gaseous Si(SiMe3)F3 (name: trifluoro(trimethylsilyl)silane) was studied in G0W0@ωB97X-D3(BJ)//ωB97X-D3(BJ), where its vertical ionization energy from occupied level 7 (counted from the HOMO, degenerate levels as one) equals 15.1 eV, its vertical ionization energy from occupied level 8 (counted from the HOMO, degenerate levels as one) equals 15.5 eV, its vertical ionization energy from occupied level 9 (counted from the HOMO, degenerate levels as one) equals 16.1 eV, its vertical ionization energy from occupied level 10 (counted from the HOMO, degenerate levels as one) equals 16.3 eV, its vertical ionization energy from occupied level 11 (counted from the HOMO, degenerate levels as one) equals 17.3 eV and its vertical ionization energy from occupied level 12 (counted from the HOMO, degenerate levels as one) equals 17.7 eV. Within optB88-vdW on rev-vdW-DF2 geometries, an ordered monolayer of the carboxylic acid C8H8O2 (R-COOH → RCOO* + ½ H2, R = benzyl) on bare Al(111) (4.15 molecules per nm², 2 per cell) (remark: this kind of calculation missed its lab check; such changes were mostly too negative; noisy by about 0.05 eV; a thicker slab binds a little more weakly) is found to have a ΔΦ of -1.20 eV. Within HSE06-D3(BJ)//r2SCAN+rVV10, the etch step *OH + *OH → *O + H2O(g) (H2O forming from OH and a neighbouring OH; once the site has reacted with 2 HBr) on clean m-ZrO2(001) (1.07 nm² supercell) (remark: not checked against measurements; a higher saddle may lie on the way; the initial surface may have a lower form; the product is barely a minimum; the saddle covers only a later part of the step; the saddle covers only part of the step; the surface is metastable, as it has a lower form) is found to have an energy barrier of the back reaction from the adsorbed products of 0.01 eV. An O atom (bonded to 4 In; 3.76 Å from the defect) at an O vacancy (charge 0; the missing O was bonded to 3 In; nearest metals In at 1.9 Å, In at 2.0 Å, In at 2.5 Å, Zn at 3.0 Å and Zn at 3.1 Å) in amorphous In-Zn-O with In:Zn = 2:1 was studied in HSE06 on r2SCAN geometries (remark: such values missed their lab check; a learned potential made the glass), where its nuclear quadrupole coupling constant C_Q of ¹⁷O equals 3.00 MHz.